Calculated properties

crystal & symmetry & system & functional & remark & defect formation energy [eV] \\
\hline
Ni$_{3}$Sb & Pm$\bar{3}$n & neutral Ni vacancy, Sb-rich limit, 32-atom supercell & r2SCAN+rVV10 & - & 0.14 \\
Hf3Pd2Al7 & C2/m & neutral Hf vacancy (16-fold site), 36-atom cell, from the pure elements & PET-OMAD-S (machine-learned potential) & - & 3.05 \\
MnSnS$_{4}$ & - & neutral Sn vacancy in a sheet, 36-atom simulation cell, with respect to the elemental phases & HSE06 & - & 2.94 \\
RhZnSb & F-43m & neutral Rh vacancy, 24-atom cell, from the pure elements & r2SCAN+rVV10+SOC & doubtful: it includes the strain energy of another functional's geometry & 1.29 \\
BaInTeO$_{6}$ & P312 & neutral Ba interstitial, 27-atom simulation cell, with respect to the elemental phases & optPBE-vdW & - & -6.79 \\
ordered InP$_{0.75}$As$_{0.25}$ & Pm & neutral P vacancy (site 1 of 6), 32-atom simulation cell, with respect to the elemental phases & r2SCAN & - & 2.76 \\
VB$_{2}$F$_{8}$ & C2/m & neutral F interstitial, 33-atom simulation cell, with respect to the elemental phases & r2SCAN+D3(BJ) & - & -2.50 \\
Ca$_{2}$LaAlN & P4/mmm & neutral La-on-Ca antisite defect, 30-atom simulation cell, with respect to the elemental phases & HSE06 & doubtful: it includes the strain energy of another functional's geometry & -0.91 \\